First-principles data

A Ta dopant on a Nb site (TaNb) in Mo$_{7}$Nb (P4/mmm, #123) (site fraction 1/4) was studied in DFT-HSE06 (remark: doubtful: it includes the strain energy of another functional's geometry), where its substitutional energy equals -0.15 eV.
An Y dopant on a Zr site (YZr) in In$_{2}$Ni$_{3}$PdZr$_{2}$ (P-4m2, #115) (site fraction 1/8) was studied in DFT-PBEsol, where its substitutional energy equals 0.00 eV.
Within DFT-PBEsol, an Al dopant on a Cd site (AlCd) in perovskite caesium cadmium fluoride (site fraction 1/7) is found to have a substitutional energy of -3.39 eV.
Within r²SCAN+SOC, a Se dopant on a Te site (SeTe) (site 3 of 3) in Sc$_{5}$SiTe$_{5}$ (P-1, #2) (site fraction 1/15) (remark: doubtful: it includes the strain energy of another functional's geometry) is found to have a substitutional energy of -0.78 eV.
Within DFT-r2SCAN, a Cd dopant on a Tl site (CdTl) in Pt$_{2}$Tl$_{2}$O$_{7}$ pyrochlore (site fraction 1/8) is found to have a substitutional energy of -0.18 eV.
Within mBEEF, a Te dopant on an As site (TeAs) in In$_{6}$N$_{2}$P$_{3}$As (Cm, #8) (site fraction 1/4) (remark: doubtful: it includes the strain energy of another functional's geometry) is found to have a substitutional energy of 0.05 eV.
A Cs dopant on a Ba site (CsBa) in W$_{2}$BaO$_{6}$ (C2/m, #12) (site fraction 1/4) was studied in DFT-PBEsol, where its substitutional energy equals 4.17 eV.
Within vdW-DF-cx, an In dopant on a Zn site (InZn) (6-fold site) in Zn$_{8}$PtCa$_{3}$ (R-3m, #166) (site fraction 1/32) (remark: doubtful: it includes the strain energy of another functional's geometry) is found to have a substitutional energy of 0.41 eV.